Simulation summary

We ran r²SCAN+rVV10 on the reaction LaCl3(PMe3)* + PMe3(g) → LaCl3(PMe3)2* at a top La atom (originally bonded to 6 O) on bare (0001) surface of hexagonal La₂O₃ (in-plane supercell area: 1.20 nm2) (remark: not checked against measurements; a state may be metastable; the last uptake includes an O atom's return to its site) and found that its reaction energy of the ligand's uptake is -0.53 eV.

When the reaction Al(NMe2)2* + F* + HNMe2(g) → Al(NMe2)3* + HF(g) at a top Al atom (originally bonded to 2 O and 2 F) on amorphous Al₂O₃ surface with an F coverage of 7.2 nm⁻² (in-plane supercell area: 1.11 nm2) is calculated with rev-vdW-DF2//r²SCAN+rVV10 (remark: not checked against measurements; a state may be metastable; one patch of a glass that a learned potential made; the surface is metastable, as it has a lower form), the reaction energy of the ligand's uptake is 1.09 eV.

We ran HSE06-D3(BJ)//r²SCAN+rVV10 on the reaction La* + Cl* + HI(g) → LaI* + HCl(g) at a top La atom (originally bonded to 8 Cl) on LaCl3(10-10) (1.96 nm² cell) (remark: not checked against measurements) and found that its reaction energy of the ligand's uptake is -0.18 eV.

We ran RPBE//r²SCAN+rVV10 on the reaction Ga(acac)2* + F* + Sn(acac)2(g) → Ga(acac)3* + SnF(acac)(g) at a top Ga atom (originally bonded to 5 F) on amorphous GaF₃ (a-GaF₃) (in-plane supercell area: 1.39 nm2) (remark: not checked against measurements; a state may be metastable; crowded by its periodic images; one site of one small amorphous model) and found that its reaction energy of the ligand's uptake is 0.70 eV.

When the reaction Hf(C2H5)3* + Cl* + C2H6(g) → Hf(C2H5)4* + HCl(g) at a top Hf atom (originally bonded to 4 O and 3 Cl) on chlorinated (-111)-oriented slab of monoclinic HfO₂ with 9.2 × 10¹⁴ chlorine atoms per cm² (in-plane supercell area: 1.31 nm2) is calculated with ωB97M-V//r²SCAN+rVV10 (remark: not checked against measurements; includes the strain of a crowded layer; may include a rearrangement of the surface), the reaction energy of the ligand's uptake is 2.64 eV.

We ran ωB97M-V//r²SCAN+rVV10 on the reaction Al* + F* + CH3SH(g) → Al(SCH3)* + HF(g) at the added Al atom (originally bonded to 5 F) on α-AlF₃ (01-12) surface with one additional AlF₃ unit on it (in-plane supercell area: 1.92 nm2) (remark: not checked against measurements) and found that its reaction energy of the ligand's uptake is 0.60 eV.

When the reaction La* + F* + C2H6(g) → La(C2H5)* + HF(g) at a top La atom (originally bonded to 9 F) on LaF₃(0001) slab (in-plane supercell area: 1.33 nm2) is calculated with rev-vdW-DF2//r²SCAN+rVV10 (remark: not checked against measurements), the reaction energy of the ligand's uptake is 2.94 eV.

When the reaction AlI* + F* + SiI4(g) → AlI2* + SiFI3(g) at a top Al atom (originally bonded to 4 F and 2 O) on amorphous AlOF (a-AlOF) (1.39 nm² supercell with the surface rebuilt) is calculated with ωB97M-V//r²SCAN+rVV10 (remark: not checked against measurements; a state may be metastable; one site of one small amorphous model), the reaction energy of the ligand's uptake is 0.12 eV.

When the reaction Ru(HCOO)2* + HCOOH(g) → Ru(HCOO)3* + 0.5 H2(g) at the added Ru atom (originally bonded to 3 Ru) on adatom on Ru(0001) (in-plane supercell area: 1.57 nm2) is calculated with r²SCAN+rVV10 (remark: not checked against measurements; a state may be metastable; its electronic state is in doubt), the reaction energy of the ligand's uptake is -0.73 eV.

When the reaction Zr* + F* + SiBr4(g) → ZrBr* + SiFBr3(g) at a top Zr atom (originally bonded to 6 F) on β-ZrF₄ (100) surface (in-plane supercell area: 1.54 nm2) is calculated with r²SCAN+rVV10 (remark: not checked against measurements), the reaction energy of the ligand's uptake is -0.31 eV.

We ran rev-vdW-DF2//r²SCAN+rVV10 on the reaction Li* + F* + H2(g) → LiH* + HF(g) at a top Li atom (originally bonded to 5 F) on LiF(100) slab (in-plane supercell area: 1.18 nm2) (remark: not checked against measurements) and found that its reaction energy of the ligand's uptake is 2.56 eV.

When the reaction In* + CO(g) → In(CO)* at a top In atom (originally bonded to 6 F) on InF₃(01-12) slab (in-plane supercell area: 1.17 nm2) is calculated with rev-vdW-DF2//r²SCAN+rVV10 (remark: not checked against measurements), the reaction energy of the ligand's uptake is -0.24 eV.

We ran HSE06-D3(BJ)//r²SCAN+rVV10 on the reaction NiH* + Cl* + H2(g) → NiH2* + HCl(g) at a top Ni atom (originally bonded to 5 Cl) on NiCl2(10-14) (1.44 nm² cell) (remark: not checked against measurements; a state may be metastable; includes a rearrangement of the surface) and found that its reaction energy of the ligand's uptake is 1.51 eV.

When the reaction Zr(acac)2* + F* + Sn(acac)2(g) → Zr(acac)3* + SnF(acac)(g) at a top Zr atom (originally bonded to 6 F) on β-ZrF₄ (100) surface (in-plane supercell area: 1.54 nm2) is calculated with RPBE//r²SCAN+rVV10 (remark: not checked against measurements; a state may be metastable; crowded by its periodic images), the reaction energy of the ligand's uptake is 1.23 eV.

We ran HSE06-D3(BJ)//r²SCAN+rVV10 on the reaction Y* + F* + SiH4(g) → YH* + SiH3F(g) at a top Y atom (originally bonded to 8 F) on YF3(010) (1.66 nm² cell) (remark: not checked against measurements) and found that its reaction energy of the ligand's uptake is 1.26 eV.

We ran rev-vdW-DF2//r²SCAN+rVV10 on the reaction Hf* + F* + SiI4(g) → HfI* + SiFI3(g) at the added Hf atom (originally bonded to 6 F) on HfF₄(100) + 1 HfF₄ unit (in-plane supercell area: 1.52 nm2) (remark: not checked against measurements) and found that its reaction energy of the ligand's uptake is -0.14 eV.

We ran RPBE//r²SCAN+rVV10 on the reaction Ga(acac)* + F* + Sn(acac)2(g) → Ga(acac)2* + SnF(acac)(g) at a top Ga atom (originally bonded to 3 F and 2 O) on fluorinated β-Ga2O3(010), with 11.6 F per nm² (1.37 nm² cell) (remark: not checked against measurements; a state may be metastable; the surface is metastable, as it has a lower form) and found that its reaction energy of the ligand's uptake is 0.55 eV.

When the reaction SrH* + F* + SiH4(g) → SrH2* + SiH3F(g) at a top Sr atom (originally bonded to 7 F) on SrF₂(111) slab (in-plane supercell area: 1.29 nm2) is calculated with r²SCAN+rVV10 (remark: not checked against measurements), the reaction energy of the ligand's uptake is 1.37 eV.

When the reaction Zr(acac)3* + F* + Hacac(g) → Zr(acac)4* + HF(g) at a top Zr atom (originally bonded to already come out onto the surface, 6.4 Å from its site, and has 6 F) on fluorinated monoclinic ZrO2(-111), with 18.0 F per nm² (in a rebuilt form of the surface, 1.33 nm² cell) is calculated with HSE06-D3(BJ)//r²SCAN+rVV10 (remark: not checked against measurements; a state may be metastable; crowded by its periodic images; includes a rearrangement of the surface; the surface has many rebuilt forms, and lower ones may exist; the surface is metastable, as it has a lower form), the reaction energy of the ligand's uptake is 0.58 eV.

We ran RPBE//r²SCAN+rVV10 on the reaction Mg(THF)* + THF(g) → Mg(THF)2* at a top Mg atom (originally bonded to 5 Cl) on MgCl₂(10-14) slab (in-plane supercell area: 1.56 nm2) (remark: not checked against measurements; a state may be metastable) and found that its reaction energy of the ligand's uptake is 0.53 eV.

When the reaction Sc(HCOO)2* + F* + HCOOH(g) → Sc(HCOO)3* + HF(g) at a top Sc atom (originally bonded to 5 F) on 5-fold site on the ScF₃(100) surface (in-plane supercell area: 1.62 nm2) is calculated with RPBE//r²SCAN+rVV10 (remark: not checked against measurements; a state may be metastable), the reaction energy of the ligand's uptake is 0.88 eV.

We ran r²SCAN+rVV10 on the reaction Mg(acac)* + F* + Sn(acac)2(g) → Mg(acac)2* + SnF(acac)(g) at a top Mg atom (originally bonded to 5 F) on MgF₂(110) slab (in-plane supercell area: 1.58 nm2) (remark: not checked against measurements; a state may be metastable) and found that its reaction energy of the ligand's uptake is -0.01 eV.

When the reaction Pd* + PMe3(g) → Pd(PMe3)* at a top Pd atom (originally bonded to 4 Cl) on α-phase PdCl₂(110) (in-plane supercell area: 1.55 nm2) is calculated with RPBE//r²SCAN+rVV10 (remark: not checked against measurements), the reaction energy of the ligand's uptake is -0.79 eV.

We ran r²SCAN+rVV10 on the reaction Sn(acac)2* + F* + Sn(acac)2(g) → Sn(acac)3* + SnF(acac)(g) at a top Sn atom (originally bonded to 6 F) on SnF₄(001) slab (in-plane supercell area: 1.65 nm2) (remark: not checked against measurements; a state may be metastable; crowded by its periodic images) and found that its reaction energy of the ligand's uptake is 0.41 eV.

When the reaction Zn* + F* + HNMe2(g) → Zn(NMe2)* + HF(g) at a top Zn atom (originally bonded to 4 F and 1 O) on fluorinated w-ZnO(10-10) (11.9 F/nm²) (in-plane supercell area: 1.34 nm2) is calculated with HSE06-D3(BJ)//r²SCAN+rVV10 (remark: not checked against measurements; the surface is metastable, as it has a lower form), the reaction energy of the ligand's uptake is 0.05 eV.